DFT results

When In2PAs [P-6m2] is calculated with PET-MAD-S 1.6 (machine-learned potential), the total energy with respect to the P3̄m1 configuration with 12% unlike-atom pairs is 0.537 meV atom⁻¹.
We ran HSE06 on TiNbC [P-3m1] (P-3m1 order with 25% unlike pairs) (remark: doubtful: it includes the strain energy of another functional's geometry) and found that its total energy with respect to the P3̄m1 configuration with 12% unlike-atom pairs is 27.48 meV atom⁻¹.